* Ca4SbAsO (space group I4mm), holes: r2SCAN with spin–orbit coupling S at carrier concentration 1e+18 cm⁻³ and T = 900 K 616 uV/K, S at carrier concentration 1e+19 cm⁻³ and T = 900 K 419 uV/K, S at carrier concentration 1e+20 cm⁻³ and T = 900 K 236 uV/K, S at carrier concentration 1e+21 cm⁻³ and T = 900 K 98 uV/K